formula & case & functional & result \\
\hline
single gas-phase pair of neutral Mo and Bi atoms & lowest electronic state found, spin-unrestricted & scalar-relativistic r2SCAN & ⟨S^2⟩ at 0.4 Å separation 0.76; ⟨S^2⟩ at 0.45 Å separation 3.76; ⟨S^2⟩ at 0.5 Å separation 1.73; ⟨S^2⟩ at 0.6 Å separation 0.75; ⟨S^2⟩ at 0.7 Å separation 0.75; ⟨S^2⟩ at 0.8 Å separation 0.75 \\
an isolated pair of neutral Sr and Lu atoms & lowest electronic state found, spin-unrestricted & scalar-relativistic r2SCAN & ⟨S^2⟩ at 1.4 Å separation 3.76; ⟨S^2⟩ at 1.5 Å separation 3.77; ⟨S^2⟩ at 1.6 Å separation 3.77; ⟨S^2⟩ at 1.8 Å separation 3.77; ⟨S^2⟩ at 2 Å separation 3.78; ⟨S^2⟩ at 2.2 Å separation 3.82 \\
single gas-phase pair of neutral Ar and Ca atoms & lowest electronic state found, spin-unrestricted & scalar-relativistic r2SCAN & ⟨S^2⟩ at 0.5 Å separation 1.59; ⟨S^2⟩ at 0.6 Å separation 6.01; ⟨S^2⟩ at 0.7 Å separation 0.78; ⟨S^2⟩ at 0.8 Å separation 6.00; ⟨S^2⟩ at 0.9 Å separation 6.00; ⟨S^2⟩ at 1 Å separation 2.40 \\
single gas-phase pair of neutral Sc and Nb atoms & lowest electronic state found, spin-unrestricted & scalar-relativistic r2SCAN & ⟨S^2⟩ at 2 Å separation 2.10 \\
single gas-phase pair of neutral K and Zn atoms & lowest electronic state found, spin-unrestricted & scalar-relativistic r2SCAN & ⟨S^2⟩ at 3 Å separation 0.76; ⟨S^2⟩ at 3.25 Å separation 0.76 \\
single gas-phase pair of neutral Rh and Hg atoms & lowest electronic state found, spin-unrestricted & scalar-relativistic r2SCAN & ⟨S^2⟩ at 0.4 Å separation 3.76; ⟨S^2⟩ at 0.45 Å separation 1.75; ⟨S^2⟩ at 0.5 Å separation 0.75; ⟨S^2⟩ at 0.6 Å separation 0.76; ⟨S^2⟩ at 0.7 Å separation 0.76; ⟨S^2⟩ at 0.8 Å separation 0.76 \\
single gas-phase pair of neutral La and Pt atoms & lowest electronic state found, spin-unrestricted & scalar-relativistic r2SCAN & ⟨S^2⟩ at 1.5 Å separation 0.76; ⟨S^2⟩ at 1.6 Å separation 0.75; ⟨S^2⟩ at 1.8 Å separation 0.75; ⟨S^2⟩ at 2 Å separation 0.75; ⟨S^2⟩ at 2.2 Å separation 0.75 \\
single gas-phase pair of neutral C and Ni atoms & lowest electronic state found, spin-unrestricted & scalar-relativistic r2SCAN & ⟨S^2⟩ at 1.4 Å separation 0.00 \\
single gas-phase pair of neutral C and Ti atoms & lowest electronic state found, spin-unrestricted & scalar-relativistic r2SCAN & ⟨S^2⟩ at 0.1 Å separation 2.00; ⟨S^2⟩ at 0.125 Å separation 1.00; ⟨S^2⟩ at 0.15 Å separation 1.00; ⟨S^2⟩ at 0.2 Å separation 1.00; ⟨S^2⟩ at 0.25 Å separation 1.00; ⟨S^2⟩ at 0.3 Å separation 1.00 \\
single gas-phase pair of neutral N and Ni atoms & lowest electronic state found, spin-unrestricted & scalar-relativistic r2SCAN & ⟨S^2⟩ at 0.4 Å separation 0.77; ⟨S^2⟩ at 0.45 Å separation 3.76; ⟨S^2⟩ at 0.5 Å separation 3.75; ⟨S^2⟩ at 0.6 Å separation 3.75; ⟨S^2⟩ at 0.7 Å separation 3.75; ⟨S^2⟩ at 0.8 Å separation 3.75 \\
single gas-phase pair of neutral Cr and Te atoms & lowest electronic state found, spin-unrestricted & scalar-relativistic r2SCAN & ⟨S^2⟩ at 0.3 Å separation 1.00; ⟨S^2⟩ at 0.35 Å separation 1.00; ⟨S^2⟩ at 0.4 Å separation 2.01; ⟨S^2⟩ at 0.45 Å separation 6.01; ⟨S^2⟩ at 0.5 Å separation 2.01; ⟨S^2⟩ at 0.6 Å separation 2.01 \\
single gas-phase pair of neutral Be and Ga atoms & lowest electronic state found, spin-unrestricted & scalar-relativistic r2SCAN & ⟨S^2⟩ at 1.4 Å separation 3.76; ⟨S^2⟩ at 1.5 Å separation 3.76; ⟨S^2⟩ at 1.6 Å separation 3.76; ⟨S^2⟩ at 1.8 Å separation 3.76; ⟨S^2⟩ at 2 Å separation 1.02; ⟨S^2⟩ at 2.2 Å separation 0.97 \\
single gas-phase pair of neutral S and Pt atoms & lowest electronic state found, spin-unrestricted & scalar-relativistic r2SCAN & ⟨S^2⟩ at 1.3 Å separation 2.01; ⟨S^2⟩ at 1.4 Å separation 2.02; ⟨S^2⟩ at 1.5 Å separation 2.02; ⟨S^2⟩ at 1.6 Å separation 2.02; ⟨S^2⟩ at 1.8 Å separation 2.02; ⟨S^2⟩ at 2 Å separation 2.02 \\
single gas-phase pair of neutral Fe and Ta atoms & lowest electronic state found, spin-unrestricted & scalar-relativistic r2SCAN & ⟨S^2⟩ at 0.7 Å separation 3.75; ⟨S^2⟩ at 0.8 Å separation 0.91; ⟨S^2⟩ at 0.9 Å separation 0.86; ⟨S^2⟩ at 1 Å separation 0.88; ⟨S^2⟩ at 1.1 Å separation 0.91; ⟨S^2⟩ at 1.2 Å separation 0.91 \\
an isolated pair of neutral S and Sb atoms & lowest electronic state found, spin-unrestricted & scalar-relativistic r2SCAN & ⟨S^2⟩ at 2 Å separation 0.76; ⟨S^2⟩ at 2.2 Å separation 0.76 \\
an isolated pair of neutral Li and O atoms & lowest electronic state found, spin-unrestricted & scalar-relativistic r2SCAN & ⟨S^2⟩ at 1.2 Å separation 0.76; ⟨S^2⟩ at 1.3 Å separation 0.76 \\
an isolated pair of neutral P and Os atoms & lowest electronic state found, spin-unrestricted & scalar-relativistic r2SCAN & ⟨S^2⟩ at 0.25 Å separation 0.76; ⟨S^2⟩ at 0.3 Å separation 3.75; ⟨S^2⟩ at 0.35 Å separation 3.75; ⟨S^2⟩ at 0.4 Å separation 0.76; ⟨S^2⟩ at 0.45 Å separation 0.76; ⟨S^2⟩ at 0.5 Å separation 0.76 \\
an isolated pair of neutral Be and Sb atoms & lowest electronic state found, spin-unrestricted & scalar-relativistic r2SCAN & ⟨S^2⟩ at 0.4 Å separation 0.75; ⟨S^2⟩ at 0.45 Å separation 0.75; ⟨S^2⟩ at 0.5 Å separation 0.75; ⟨S^2⟩ at 0.6 Å separation 0.76; ⟨S^2⟩ at 0.7 Å separation 0.76; ⟨S^2⟩ at 0.8 Å separation 0.76 \\
single gas-phase pair of neutral Ca and As atoms & lowest electronic state found, spin-unrestricted & scalar-relativistic r2SCAN & ⟨S^2⟩ at 1.8 Å separation 0.76; ⟨S^2⟩ at 2 Å separation 0.76; ⟨S^2⟩ at 2.2 Å separation 0.76; ⟨S^2⟩ at 2.4 Å separation 0.89 \\
an isolated pair of neutral Zn and In atoms & lowest electronic state found, spin-unrestricted & scalar-relativistic r2SCAN & ⟨S^2⟩ at 0.3 Å separation 0.76; ⟨S^2⟩ at 0.35 Å separation 0.75; ⟨S^2⟩ at 0.4 Å separation 0.75; ⟨S^2⟩ at 0.45 Å separation 0.76; ⟨S^2⟩ at 0.5 Å separation 0.76; ⟨S^2⟩ at 0.6 Å separation 0.76 \\
single gas-phase pair of neutral Mo and Au atoms & lowest electronic state found, spin-unrestricted & scalar-relativistic r2SCAN & ⟨S^2⟩ at 0.8 Å separation 8.76; ⟨S^2⟩ at 0.9 Å separation 8.76; ⟨S^2⟩ at 1 Å separation 8.76; ⟨S^2⟩ at 1.1 Å separation 3.77; ⟨S^2⟩ at 1.2 Å separation 3.76; ⟨S^2⟩ at 1.3 Å separation 3.76 \\
single gas-phase pair of neutral Fe and Rb atoms & lowest electronic state found, spin-unrestricted & scalar-relativistic r2SCAN & ⟨S^2⟩ at 0.6 Å separation 0.75; ⟨S^2⟩ at 0.7 Å separation 0.75; ⟨S^2⟩ at 0.8 Å separation 0.76; ⟨S^2⟩ at 0.9 Å separation 0.75; ⟨S^2⟩ at 1 Å separation 0.75; ⟨S^2⟩ at 1.1 Å separation 0.75 \\
single gas-phase pair of neutral Na and Os atoms & lowest electronic state found, spin-unrestricted & scalar-relativistic r2SCAN & ⟨S^2⟩ at 0.25 Å separation 0.76; ⟨S^2⟩ at 0.3 Å separation 0.76; ⟨S^2⟩ at 0.35 Å separation 0.76; ⟨S^2⟩ at 0.4 Å separation 0.76; ⟨S^2⟩ at 0.45 Å separation 0.76; ⟨S^2⟩ at 0.5 Å separation 0.78 \\
single gas-phase pair of neutral Mg and Os atoms & lowest electronic state found, spin-unrestricted & scalar-relativistic r2SCAN & ⟨S^2⟩ at 2 Å separation 6.05; ⟨S^2⟩ at 2.2 Å separation 6.06; ⟨S^2⟩ at 2.4 Å separation 6.08 \\
single gas-phase pair of neutral Cu and Hg atoms & lowest electronic state found, spin-unrestricted & scalar-relativistic r2SCAN & ⟨S^2⟩ at 0.35 Å separation 3.76; ⟨S^2⟩ at 0.4 Å separation 3.75; ⟨S^2⟩ at 0.45 Å separation 0.77; ⟨S^2⟩ at 0.5 Å separation 0.76; ⟨S^2⟩ at 0.6 Å separation 0.76; ⟨S^2⟩ at 0.7 Å separation 0.76 \\
single gas-phase pair of neutral Be and Cs atoms & lowest electronic state found, spin-unrestricted & scalar-relativistic r2SCAN & ⟨S^2⟩ at 0.9 Å separation 3.76; ⟨S^2⟩ at 1 Å separation 3.76; ⟨S^2⟩ at 1.1 Å separation 3.76; ⟨S^2⟩ at 1.2 Å separation 3.76; ⟨S^2⟩ at 1.3 Å separation 3.76; ⟨S^2⟩ at 1.4 Å separation 3.76 \\
single gas-phase pair of neutral S and Ti atoms & lowest electronic state found, spin-unrestricted & scalar-relativistic r2SCAN & ⟨S^2⟩ at 1 Å separation 6.00; ⟨S^2⟩ at 1.1 Å separation 2.18; ⟨S^2⟩ at 1.2 Å separation 6.01; ⟨S^2⟩ at 1.3 Å separation 2.02; ⟨S^2⟩ at 1.4 Å separation 2.01; ⟨S^2⟩ at 1.5 Å separation 2.01 \\
single gas-phase pair of neutral La and Bi atoms & lowest electronic state found, spin-unrestricted & scalar-relativistic r2SCAN & ⟨S^2⟩ at 0.4 Å separation 2.00; ⟨S^2⟩ at 0.45 Å separation 2.00; ⟨S^2⟩ at 0.5 Å separation 2.00; ⟨S^2⟩ at 0.6 Å separation 2.01; ⟨S^2⟩ at 0.7 Å separation 3.02; ⟨S^2⟩ at 0.8 Å separation 2.01 \\
single gas-phase pair of neutral V and Pt atoms & lowest electronic state found, spin-unrestricted & scalar-relativistic r2SCAN & ⟨S^2⟩ at 0.3 Å separation 3.77; ⟨S^2⟩ at 0.35 Å separation 3.76; ⟨S^2⟩ at 0.4 Å separation 0.76; ⟨S^2⟩ at 0.45 Å separation 0.75; ⟨S^2⟩ at 0.5 Å separation 3.76; ⟨S^2⟩ at 0.6 Å separation 8.75 \\
single gas-phase pair of neutral Rb and Ba atoms & lowest electronic state found, spin-unrestricted & scalar-relativistic r2SCAN & ⟨S^2⟩ at 1.4 Å separation 3.76; ⟨S^2⟩ at 1.5 Å separation 3.76; ⟨S^2⟩ at 1.6 Å separation 0.76; ⟨S^2⟩ at 1.8 Å separation 0.76; ⟨S^2⟩ at 2 Å separation 0.76; ⟨S^2⟩ at 2.2 Å separation 0.97 \\
single gas-phase pair of neutral Ge and Y atoms & lowest electronic state found, spin-unrestricted & scalar-relativistic r2SCAN & ⟨S^2⟩ at 1.3 Å separation 0.75; ⟨S^2⟩ at 1.4 Å separation 0.75; ⟨S^2⟩ at 1.5 Å separation 0.75; ⟨S^2⟩ at 1.6 Å separation 0.75; ⟨S^2⟩ at 1.8 Å separation 0.76; ⟨S^2⟩ at 2 Å separation 0.77 \\
single gas-phase pair of neutral B and Ni atoms & lowest electronic state found, spin-unrestricted & scalar-relativistic r2SCAN & ⟨S^2⟩ at 0.35 Å separation 3.75; ⟨S^2⟩ at 0.4 Å separation 3.75; ⟨S^2⟩ at 0.45 Å separation 3.75; ⟨S^2⟩ at 0.5 Å separation 3.75; ⟨S^2⟩ at 0.6 Å separation 0.81; ⟨S^2⟩ at 0.7 Å separation 0.76 \\